Crystal & Symmetry & Case & Functional & Remark & Result \\
\hline
non-crystalline InGaZnO4 & - & O atom (bonded to 2 In and 1 Ga; 3.04 Å from the defect) at an O vacancy (charge 0; the missing O was bonded to 2 Ga and 1 Zn; nearest metals Ga at 1.4 Å, Ga at 1.5 Å, Zn at 2.8 Å, In at 2.9 Å and In at 3.4 Å) & HSE06 on r2SCAN geometries & such values missed their lab check; a learned potential made the glass; includes a lasting rearrangement of the glass & oxygen-17 quadrupolar coupling C_Q -5.29 MHz \\
4H-SiC (P63mc) with Te on 2.78% of the C sites (1.3×10²¹ cm⁻³) & - & periodic array of neutral dopants, site beside 4 Si (hexagonal), at the undoped r2SCAN lattice, site symmetry m, no spin-orbit coupling & TASK on r2SCAN geometries & not checked against measurements; another form is close in energy, and other methods may prefer it; one dopant per cell can't show mixed charge states & free-carrier-to-dopant ratio n_free/N_dop (carriers in host bands) 0.00 \\
non-crystalline In–Ga–Zn oxide with [In]:[Ga]:[Zn] = 2:1:2 & - & O atom (bonded to 1 In and 2 Zn; 3.56 Å from the defect) at an O vacancy holding one H (charge -1; as H on metal; the missing O was bonded to 1 In, 1 Ga and 1 Zn; nearest metals Ga at 1.8 Å, Zn at 2.0 Å, In at 2.5 Å, Zn at 3.0 Å and Zn at 3.3 Å) & r2SCAN & not checked against measurements; a learned potential made the glass; it may ionize in a larger cell; metals trap two of the electrons, and in HSE06 such forms are almost never as stable as charge +1; includes a lasting rearrangement of the glass; without the cell's charged background, about 0.2 eV higher per unit of positive charge; with the core hole its sign may differ & O 1s XPS binding energy shift (initial-state approximation) referenced to the mean of all O sites in the defect-free film -0.61 eV; initial-state O 1s core-level binding energy shift relative to the same atom in the defect-free structure -0.22 eV \\
neutral loss of CO on electron ionization of gas-phase Rh(SiH3)(CO) (giving rearranged Rh(SiH3)⁺ + 2e⁻) & - & - & r2SCAN-D4//ωB97X-D3(BJ) & not checked against measurements & 0 K thermochemical limit for the reaction 9.85 eV \\
β-gallium sesquioxide & - & substitutional Al impurity at the Ga site, Ga(tet) site, q = 0, N_def = 1e20 cm⁻³ & HSE06 (partly with r2SCAN force constants) + T-matrix and Boltzmann transport & the same calculation in r2SCAN missed its lab check & mean phonon-defect scattering rate at 1.5 THz (mass perturbation only) 0.14 ns⁻¹; mean phonon-defect scattering rate at 2 THz (mass perturbation only) 0.52 ns⁻¹; mean phonon-defect scattering rate at 3 THz (mass perturbation only) 2.2 ns⁻¹; mean phonon-defect scattering rate at 4 THz (mass perturbation only) 10 ns⁻¹; mean phonon-defect scattering rate at 6 THz (mass perturbation only) 38 ns⁻¹ \\
(11-20) slab in vacuum with 12 cation layers cleaved from bulk wurtzite AlN (space group P6_3mc) & - & uncovered surfaces & r2SCAN on r2SCAN+rVV10 geometries & not checked against measurements & surface energy σ (mean of both faces) 2.54 J/m^2; energy referenced to the bulk hexagonal wurtzite (P63mc) crystal 353.0 meV per cation; vacuum-level difference ΔE_vac between the two sides (absolute value) 0.00 eV \\
gas-phase reaction HfCl3(OMe) → HfCl3 + OMe & - & - & ωB97M-V//PBE0-D3(BJ) & not checked against measurements & BDE_298 506.0 kJ mol⁻¹; Gibbs free energy of reaction at 298 K and 1 bar 457 kJ mol⁻¹; Gibbs free energy of reaction at 500 K and 1 bar 422 kJ mol⁻¹; Gibbs free energy of reaction at 700 K and 1 bar 388 kJ mol⁻¹ \\
free-standing (010) slab of antipolar orthorhombic (Pbca) Hf0.5Zr0.5O2 with 8 cation layers & - & indices in the a, b, c = 10.0, 5.2, 5.1 Å setting, Hf/Zr alternating plane by plane, adsorbate-free & r2SCAN+rVV10 & not checked against measurements & effective CN in cation plane 7, counted from the surface of higher vacuum energy 6.8; effective CN in cation plane 8, counted from the surface of higher vacuum energy 5.0 \\
model 2 of the a-SiO2/a-InGaZnO4 interface with a nearby oxygen vacancy & - & 5.3 Å into the amorphous SiO2 from interface 2, total charge 0, reaction: Si-Si + H2 → Si-H + H-Si & RPBE & one path at one site in one model; may include a change elsewhere in the stack; not checked against measurements & initial-state energy relative to the isolated neutral site and gas-phase H2 0.08 eV; ΔETS vs. neutral site + H2(g) 1.65 eV; energy of the reaction-path end point relative to the neutral site and H2 at infinite separation -1.54 eV \\
TiN(111), with a full layer of O in the places of the next N, and H on one O in three, carrying the product of Mo(CO)6 → Mo(CO)5* + CO & - & reaction Mo(CO)5* + H2 → MoH(CO)5* + H* (with that H on an atom that held the fragment), 0.93 nm² periodic slab model & optB88-vdW//r2SCAN+rVV10 & not checked against measurements; other bonds change too; the precursor's own reaction is doubtful & energy of the adsorbed products relative to the separated reactants 0.60 eV \\
gas-phase dissociative electron attachment e⁻ + Al(NEtMe)2 → Al(NEtMe) + NEtMe⁻ & - & - & PBE0-D3(BJ)//ωB97X-D3(BJ) & not checked against measurements & 0 K thermochemical limit for the reaction 1.46 eV \\
reaction Ru(EtCp)(dmpd)* → Ru(CH3C(CH)CHC(CH2)CH3)(EtCp)* + H* on Ru(0001) precovered with 3.8 NH per nm² & - & 1.59 nm² cell, dmpd: 2,4-dimethylpentadienyl & harmonic transition-state theory on optB88-vdW//rev-vdW-DF2 & the same calculation in rev-vdW-DF2 missed its lab check on clean surfaces' barriers; any barrier to entering the layer is left out; may be too fast, as any rise to the separated fragments isn't counted & log10 of the unblocked reaction probability per gas-surface encounter at 300 °C (no blocking by the layer) -2.5 \\
splitting of adsorbed H2 into 2 adsorbed hydrogen atoms on the molybdenum (110) surface carrying 1.7 (CH3)3CN species per square nanometer & - & periodic surface cell of 1.75 square nanometres & harmonic transition-state theory on optB88-vdW//rev-vdW-DF2 & the same calculation in rev-vdW-DF2 missed its lab check on clean surfaces' barriers & base-10 logarithm of the per-site reverse rate constant in s⁻¹ at 300 °C and unit coverages 4.0; log10 of the unblocked reaction probability per gas-surface encounter at 300 °C (no blocking by the layer) 0.0 \\
Ni2Si (dinickel silicide) & No. 62 & unsupported (010) film with a thickness of 0.18 nm, made, conduction along [001] at 300 K, thickness of 1 atomic plane & PBEsol on rescaled r2SCAN geometries & not checked against measurements & ballistic conductance per unit width at E − EF = -0.2 eV 1.97 G₀/nm; ballistic conductance per unit width at E − EF = -0.1 eV 2.48 G₀/nm; ballistic conductance per unit width at E − EF = +0.1 eV 3.15 G₀/nm; ballistic conductance per unit width at E − EF = +0.2 eV 3.30 G₀/nm \\
2H-tungsten(IV) selenide & - & substitutional C impurity at the W site, each chemical potential set to the energy per atom of the pure element & r2SCAN+rVV10 with HSE06 band edges & not checked against measurements & defect formation energy at mid-gap 7.08 eV; ground-state defect charge for EF − EV = Eg/2 -1 e \\
one Si atom replacing one Al atom 4.0 Å under the Al-terminated (110) face of Al3Ta & - & - & rev-vdW-DF2 & this method missed its lab check on pure metals & energy to replace one aluminum atom with silicon using the elemental solids as reservoirs 0.12 eV \\
Si(111) capped by a monolayer of Cl, one on each topmost Si & - & in-plane supercell area: 1.15 nm2 & r2SCAN+rVV10 & - & valence band edge of the top half of the slab, referenced to the vacuum level -5.92 eV; vacuum-referenced CBM projected on the upper half of the slab -4.73 eV \\
aqueous equilibrium [LaF4(H2O)3]⁻ ⇌ [LaF4(OH)]²⁻ + 2 H2O + H⁺ & - & - & ωB97M-V/C-PCM//B3LYP-D4 with no outer waters and a literature proton hydration energy & the same calculation in ωB97M-V/SMD missed its lab check & pKa (25 °C) 15.0 \\
YCoIn5 & P4/mmm & r2SCAN structure & r2SCAN & - & Sharvin conductance per unit area through the (001) plane 0.302 ×10¹⁵ S/m²; Sharvin conductance per unit area through the (100) plane 0.404 ×10¹⁵ S/m²; Sharvin conductance per unit area through the (110) plane 0.441 ×10¹⁵ S/m²; Sharvin conductance per unit area through the (101) plane 0.397 ×10¹⁵ S/m²; Sharvin conductance per unit area through the (111) plane 0.421 ×10¹⁵ S/m² \\
non-crystalline In–Ga–Zn oxide with [In]:[Ga]:[Zn] = 1:3:6 & - & O atom (of those within 4 Å) whose 1s level changes most at an O vacancy (charge 0) & LAK ΔSCF on r2SCAN geometries & not checked against measurements; a learned potential made the glass; some sites may ionize in a larger cell; some sites include a lasting rearrangement of the glass & ΔEB(O 1s) relative to the O average in the defect-free film (mean of 17 sites) -0.03 eV; O 1s chemical shift with respect to the average O 1s binding energy in the defect-free film, lowest of 17 sites -0.74 eV; ΔBE(O 1s) relative to the O mean in the defect-free film (max of 17 sites) 1.29 eV; site-to-site variation (1σ) in the O 1s core-level shift across 17 sites 0.50 eV; site-averaged oxygen 1s core-electron binding energy shift (ΔCEBE) for the 3 sites bonded to 2 gallium and 1 zinc atoms, relative to the oxygen mean in the defect-free film 0.10 eV; site-averaged oxygen 1s core-electron binding energy shift (ΔCEBE) for the 6 sites bonded to 1 gallium and 3 zinc atoms, relative to the oxygen mean in the defect-free film 0.14 eV \\
NiSi2 (nickel disilicide) & No. 225 & unsupported (110) film with a thickness of 1.71 nm, made, 9 ML thick & PBEsol on rescaled r2SCAN geometries & not checked against measurements & per-atom excess energy E_exc vs. bulk (0 K) 0.128 eV per atom; energy relative to bulk, normalised to the nominal surface area (T = 0 K) 1.35 J/m^2 \\
fragmentation of surface-bound (CH3)3CN into surface-bound CH3C(CH3)N and CH3 on the silicon-terminated (10-11) face of MoSi2 in its hexagonal form & - & - & RPBE//rev-vdW-DF2 & not checked against measurements & energy change of the surface reaction, each species adsorbed on its own -0.47 eV \\
rock-salt magnesium monoxide & - & interstitial P & HSE06 & the guest may have taken a host atom's site; this charge state isn't settled & d_min(P–Mg), q = -3 2.27 Å \\
RuSb & No. 62 & - & PBEsol & not checked against measurements & electron-phonon coupling constant λ 0.691; transport electron-phonon coupling constant λtr along a 0.891; λtr (∥ b) 0.679; c-axis transport electron–phonon coupling constant 0.842; logarithmic mean phonon energy, ω_log 11.7 meV \\